1. bare TiN(100), reaction Mo(NtBu)2(NMe2)2 → Mo(NtBu)2(NMe2)* + NMe2* (Mo(NtBu)2(NMe2)2 = bis(tert-butylimido)bis(dimethylamido)molybdenum) at a full inhibitor layer of acetic acid (bound by AcOH → C2H3O2* + ½ H2; 5.6 per nm²), less one molecule per cell,, 1.78 nm² cell: r2SCAN+rVV10 (remark: not checked against measurements) reaction energy to the adsorbed products, relative to the separated reactants 0.02 eV
2. amorphous InGaZnO4 with 6.9 OH groups per square nanometer, reaction O-H* + TiCl4 → O-TiCl3* + HCl (first ligand exchange), 1.16 nm² supercell: r2SCAN+rVV10 (remark: not checked against measurements; one patch of a glass that a learned potential made; other bonds change too) ΔE_rxn from the separated reactants to the separated products -1.41 eV, reaction energy ΔE, separated reactants → adsorbed products (before desorption) -1.55 eV, energy cost of desorbing the gaseous product from the surface 0.14 eV
3. amorphous HfO2 surface bearing 6.7 OH groups per nm², reaction O-[C5H13O2Si]* + Hf(NMe2)4 → O-Hf(NMe2)3* + [C5H13O2Si]NMe2* (Hf(NMe2)4 = tetrakis(dimethylamido)hafnium) at a full inhibitor layer of trimethoxy(propyl)silane (bound by Si(nPr)(OMe)3 + H* → SiC5H13O2* + CH4O; 2.5 per nm²), less one molecule per cell,, surface cell area 1.19 nm²: ωB97M-V//r2SCAN+rVV10 (remark: not checked against measurements; one patch of a glass that a learned potential made; other bonds change too) reaction energy to the adsorbed products, relative to the separated reactants -0.41 eV
4. dissociation step *CH3C → *CH3 + *C on the Si-terminated (10-12) facet of TaSi2: RPBE//rev-vdW-DF2 (remark: not checked against measurements; the surface itself rearranges) energy change of the surface reaction, each species adsorbed on its own 0.69 eV
5. the reaction CH2C(C)CC* → CH2CCC* + C* on Ru(0001): optB88-vdW//rev-vdW-DF2 (remark: not checked against measurements) energy change of the surface reaction, each species adsorbed on its own -0.17 eV
6. reaction Ti(C6H6)* → Ti* + C6H6* on Si-terminated TiSi(210) (axes b < c < a): RPBE//rev-vdW-DF2 (remark: this method puts whole depositions too far uphill) energy change of the surface reaction, each species adsorbed on its own 1.50 eV
7. Si(111) with one H bonded to every outermost Si atom, etch step (*Si)2SiF2 + F2(g) → (*Si)SiF3 + *SiF (F2 breaking the Si-Si back bond; once the site has reacted with 1 HF), 1.15 nm² supercell: rev-vdW-DF2//r2SCAN+rVV10 (remark: not checked against measurements; a ligand bridges two atoms, which the equation doesn't show; other bonds change too) reaction energy from the separated reactants to the product -5.62 eV
8. the reaction Si3H8* + F* → SiH3SiH2SiH2* + HF* on Si-terminated IrSi(011) (axes b < a < c): r2SCAN+rVV10//rev-vdW-DF2 (remark: not checked against measurements; an adsorbate has partly split) energy change of the surface reaction, each species adsorbed on its own -0.57 eV
9. loss of one Br atom from adsorbed AlHBr to the Mo(110) surface, leaving AlH* and Br*: optB88-vdW//rev-vdW-DF2 (remark: this method puts whole depositions too far uphill; a bond is so stretched that an adsorbate may be little more than its pieces) energy change of the surface reaction, each species adsorbed on its own -0.35 eV
10. native oxide of Co metal (wurtzite CoO(0001) model, 5.7 bridging OH groups per nm²), reaction [C2H3O2]* + Ru(tmm)(CO)3 → [C2H3O2]Ru(tmm)(CO)2* + CO (Ru(tmm)(CO)3 = tricarbonyl(trimethylenemethane)ruthenium) at a full inhibitor layer of acetic acid (bound by AcOH + OH* → C2H3O2* + H2O; 5.7 per nm²), less one molecule per cell,, surface cell area 1.40 nm²: rev-vdW-DF2//r2SCAN+rVV10 (remark: not checked against measurements; this method nearly closes the oxide's gap) reaction energy to the adsorbed products, relative to the separated reactants 0.83 eV, ΔE_rxn (separated reactants → separated products) 1.76 eV
11. decomposition of surface-bound SiCl2CH3 to surface-bound CH3 and SiCl2 on silicon-terminated tetragonal MoSi2(112): rev-vdW-DF2 (remark: not checked against measurements) energy change of the surface reaction, each species adsorbed on its own -0.14 eV
12. methyl-terminated amorphous SiO2 with residual OH (2.8 Si-CH3 and 1.4 OH per nm²), a model of SiOCH, reaction O-H* + AlMe2(OiPr) → O-AlMe(OiPr)* + CH4 (AlMe2(OiPr) = isopropoxodimethylaluminium), surface cell area 1.45 nm²: HSE06-D3(BJ)//r2SCAN+rVV10 (remark: not checked against measurements; one patch of a glass that a learned potential made; the slab may have a lower form) reaction energy to the adsorbed products, relative to the separated reactants -2.50 eV, ΔE_rxn (separated reactants → separated products) -2.29 eV, reaction energy for desorption of the gaseous product 0.20 eV
13. reaction of adsorbed WCl with adsorbed H to give adsorbed W and adsorbed HCl on the (110) surface of tungsten: optB88-vdW//rev-vdW-DF2 (remark: this method puts whole depositions too far uphill) energy change of the surface reaction, each species adsorbed on its own 2.35 eV
14. bond-breaking step that turns adsorbed CH3CH(CH3)NCHCH3 into adsorbed CH3CH(CH3)NCCH3 plus hydrogen adatom on Al/Ni-terminated NiAl(110): rev-vdW-DF2 (remark: not checked against measurements) energy change of the surface reaction, each species adsorbed on its own -0.15 eV
15. Cu(100) with 1.0 H per nm² on its terrace, etch step *Cu + *H → CuH(g) (the Cu is an adatom, and takes H from the terrace), 1.01 nm² cell: RPBE//r2SCAN+rVV10 (remark: not checked against measurements) energy of reaction with the products at infinite separation 2.02 eV, reaction energy excluding product desorption 0.17 eV, desorption energy of the gaseous reaction product 1.85 eV
16. H loss from Ta(NH2)I* to give Ta(NH)I* and H* on the N-terminated (10-11) facet of epsilon-TaN: r2SCAN+rVV10//rev-vdW-DF2 (remark: this method puts whole depositions too far uphill) energy change of the surface reaction, each species adsorbed on its own -1.10 eV
17. a-Ta2O5, reaction Ta-O + H2O → Ta-OH + H-O of one molecule with one Ta-O bond, one typical bond, r = 2.07 Å, θ(Ta–O–Ta) = 106°/106° to it, nearest neighbors of attacked Ta: 6 O, of leaving O: 3 Ta: rev-vdW-DF2 on r2SCAN+rVV10 geometries (remark: the same calculation in r2SCAN+rVV10 missed its lab check on reaction energies; a learned potential made the glass; other bonds change too; the search is unsure in glasses with a metal; the attacked bond doesn't fully break) E(product) − E(empty glass) − E(free molecule) 0.68 eV
18. amorphous organosilicate dielectric (SiCOH) with a CH2 bridge fraction of 0.25 (model composition Si32C16O48H32), reaction Si-C + HCl → Si-Cl + H-C of one molecule with one Si-C bond, one typical bond, r = 1.85 Å, θ(Si–C–X) = 110°/110°/111°, nearest neighbors of attacked Si: 2 O and 2 C, of leaving C: 2 H and 2 Si: r2SCAN on r2SCAN+rVV10 geometries (remark: the same calculation in r2SCAN+rVV10 missed its lab check on reaction energies; the glass is a bond-switching model) E(product) − E(empty glass) − E(free molecule) 0.14 eV
19. the reaction chain-C6* → 2 CCC* on Si-terminated C54-TiSi2(111), chain-C6: a chain of bare carbon atoms: r2SCAN+rVV10//rev-vdW-DF2 (remark: not checked against measurements; the surface itself rearranges) energy change of the surface reaction, each species adsorbed on its own 0.19 eV
20. reaction SiH2N(C(CH3)(NCH3))(CH3)* → Me-amd* + SiH2* on Sc/Si-terminated ScSi(010) (axes c < a < b), Me-amd: N,N'-dimethylacetamidinate: RPBE//rev-vdW-DF2 (remark: not checked against measurements; the program warned about an electronic state) energy change of the surface reaction, each species adsorbed on its own -1.07 eV
21. the reaction HCOOH* → HCO* + OH* on Rh(111): optB88-vdW//rev-vdW-DF2 (remark: not checked against measurements) energy change of the surface reaction, each species adsorbed on its own 0.00 eV
22. reaction SiIN(CH3)2* → SiN(CH3)2* + I* on Si-terminated ZrSi2(021) (axes c < a < b): RPBE//rev-vdW-DF2 (remark: not checked against measurements) energy change of the surface reaction, each species adsorbed on its own -0.97 eV
23. SiH4* + Cl* → SiH3* + HCl* on Ti5Si3(0001) (Si/Ti termination): rev-vdW-DF2 (remark: not checked against measurements; the program warned about an electronic state) energy change of the surface reaction, each species adsorbed on its own 2.66 eV
24. hydroxyl-terminated α-Al2O3(0001), 15.3 bridging OH per nm², reaction O-SiMe3* + TiCl4 → O-TiCl3* + SiMe3Cl (inhibitor's displacement; following O-H* + SiMe3(NMe2) → O-SiMe3* + HNMe2; the grafted Si is bonded to one O of the surface), 1.37 nm² supercell: rev-vdW-DF2//r2SCAN+rVV10 (remark: not checked against measurements; other bonds change too) ΔE_rxn from the separated reactants to the separated products 0.37 eV, reaction energy ΔE, separated reactants → adsorbed products (before desorption) -0.24 eV, energy cost of desorbing the gaseous product from the surface 0.61 eV
25. SiBrI3* → SiI3* + Br* on the Si-terminated tetragonal WSi2(112) surface: optB88-vdW//rev-vdW-DF2 (remark: not checked against measurements; an adsorbate has partly split) energy change of the surface reaction, each species adsorbed on its own -0.38 eV
26. the reaction CH2CC* → CHCC* + H* on Ni-terminated δ-Ni2Si(100) (axes b < a < c): optB88-vdW//rev-vdW-DF2 (remark: not checked against measurements) energy change of the surface reaction, each species adsorbed on its own 0.48 eV
27. reaction iPr-amd* → CH3CH(CH2)NC(CH3)NCH(CH3)CH3* + H* on Co/Si-terminated CoSi(100), iPr-amd: N,N'-diisopropylacetamidinate: RPBE//rev-vdW-DF2 (remark: not checked against measurements) energy change of the surface reaction, each species adsorbed on its own 0.26 eV
28. amorphous SiBCN with 8% H (modelled as Si28B24N54C8H10), reaction Si-N + H2 → Si-H + H-N of one molecule with one Si-N bond, at one 1.82 Å bond picked for a low transition state, with the attacked Si bonded to 4 N, and the leaving N to 1 B and 2 Si at angles of 78° and 136° to the bond: r2SCAN on r2SCAN+rVV10 geometries (remark: the same calculation in r2SCAN+rVV10 missed its lab check on reaction energies; the glass is a bond-switching model; other bonds change too; this glass's gap and easiest reactions may be those of defects; the molecule splits at another bond first) E(product) − E(empty glass) − E(free molecule) 0.44 eV
29. surface reaction CNH2_ads → NH2_ads + C_ads at the Ni/Si-terminated (111) surface of NiSi: rev-vdW-DF2 (remark: not checked against measurements; the surface itself rearranges) energy change of the surface reaction, each species adsorbed on its own -0.41 eV
30. reaction Co(CH3C(CH2)CH3)(tmeda)Cl* → Co(tmeda)Cl* + CH3C(CH2)CH3* on Al/Co-terminated CoAl(110), tmeda: tetramethylethylenediamine: RPBE//rev-vdW-DF2 (remark: this method puts whole depositions too far uphill; a bond is so stretched that an adsorbate may be little more than its pieces) energy change of the surface reaction, each species adsorbed on its own -1.42 eV
31. AlN(0001), with NH2 on three in four of the top Al atoms and NH3 on the rest, reaction N-H* + HfCl4 → N-HfCl3* + HCl, 1.00 nm² cell: rev-vdW-DF2//r2SCAN+rVV10 (remark: not checked against measurements; the polar slab has an unscreened field) reaction energy to the adsorbed products, relative to the separated reactants -0.97 eV, ΔE_rxn (separated reactants → separated products) -0.55 eV, reaction energy for desorption of the gaseous product 0.42 eV
32. reaction HI* + O* → OH* + I* on Ru/Si-terminated CsCl-type RuSi(110): rev-vdW-DF2 (remark: not checked against measurements) energy change of the surface reaction, each species adsorbed on its own -1.21 eV